When the (110) surface of Ba3LaAg4 (P4/mmm) (5.6 Å film) is calculated with DFT (PBEsol), the DOS near E$_{F}$ (about ±0.2 eV) is 0.877 states/eV per atom. When orthorhombic Ba$_{3}$Ir$_{4}$Ge$_{16}$ (Fmmm, no. 69) is calculated with DFT (r2SCAN), the DOS near E$_{F}$ (about ±0.4 eV) is 0.424 states/eV per atom. We ran vdW-DF-C09 on substitutional Al on the Cd site (Al$_\text{Cd}$) in tetragonal Cs$_{2}$Cd$_{2}$AsBi (P4mm, no. 99) (substitution level 1/8) and found that its DOS near E$_{F}$ (about ±0.4 eV) is 0.128 states/eV per atom. We ran PET-OMAD-S (machine-learned potential) on a neutral Pt-on-Rh antisite in Rh2PtIn (P4/mmm) (32-atom cell, from the pure elements) and found that its E$_{form}$ is -0.30 eV. We ran hybrid DFT (HSE06) on the (11-20) surface plane of trigonal ordered Sr$_{0.5}$Ca$_{0.5}$CuP (P-3m1, no. 164) (8.0 Å slab) and found that its E$_{vac}$ − E$_{CBM}$ is 2.35 eV. We ran PBEsol+DMFT on tetragonal MgFe$_{4}$Rh$_{5}$ (P4/mmm, no. 123) and found that its highest long-lived on-site d-electron moment in the paramagnetic (PM) phase is 2.837 Bohr magnetons and its largest unscreened (instantaneous) d-shell local moment is 2.999 Bohr magnetons. We ran DFT (r2SCAN) on substitutional Au on the Hg site (Au$_\text{Hg}$) in velikite (Cu$_{2}$HgSnS$_{4}$) (substitution level 1/4) and found that its calculated occupied-unoccupied gap is 0.000 eV. We ran DFT (PBEsol) on a (110) surface slab of PtCuAl (approximately 8 Å thick, with Co on the outermost Cu sites) and found that its magnetic moment is 0.29 μB per atom. We ran MACE-MPA-0+D3(BJ) (machine-learned potential) on the (110) surface of Y2V2O7 (C2/m) (5.3 Å film) and found that its E$_{surf}$ is 1.07 J/m2. We ran DFT (PBEsol) on UOS (P4/nmm) (remark: doubtful) and found that its DOS near E$_{F}$ (about ±0.2 eV) is 2.169 states/eV per atom and its spin polarization P close to the Fermi level is 95.09 %. When a neutral Sb-site vacancy (V$_\text{Sb}$) in tetragonal ordered In$_{0.8}$Ga$_{0.2}$P$_{0.6}$Sb$_{0.4}$ (I-4m2, no. 119) (30-atom cell, μ$_{i}$ = μ$_{i}$(pure element)) is calculated with hybrid DFT (HSE06) (remark: doubtful: it includes the strain energy of another functional's geometry), the E$_{form}$ is 2.10 eV. We ran TASK on trigonal ordered Sr$_{0.5}$Ca$_{0.5}$ZnSi (P-3m1, no. 164) and found that its DOS near E$_{F}$ (about ±0.4 eV) is 0.167 states/eV per atom. We ran hybrid DFT (HSE06) on the (100) surface plane of tetragonal ordered Mg$_{0.8}$Zn$_{0.2}$Se (I-4m2, no. 119) (4.1 Å slab) and found that its average distance from each atom to its closest neighbor is 2.457 angstrom, its z$_{max}$ − z$_{min}$ of the slab's atomic positions is 3.361 angstrom and its shortest interatomic distance is 2.371 angstrom. We ran hybrid DFT (HSE06) on substitutional Zn on the Mg site (Zn$_\text{Mg}$) in rhombohedral BaCa$_{2}$Mg$_{2}$Sn$_{2}$ (R-3m, no. 166) (substitution level 1/8) and found that its ΔE$_{sub}$ is -0.01 eV. When a sheet of SnPtS2Se2 (Cm) (1 layer) is calculated with HISS (remark: doubtful), the E$_{vac}$ − E$_{VBM}$ is 6.32 eV. When substitutional In on the Pd site (In$_\text{Pd}$) (site 1 of 3) in tetragonal Ca$_{2}$Pd$_{4}$AgSb$_{3}$ (P-4m2, no. 115) (doped with 12.5% indium) is calculated with DFT (r2SCAN), the DOS near E$_{F}$ (about ±0.4 eV) is 0.396 states/eV per atom.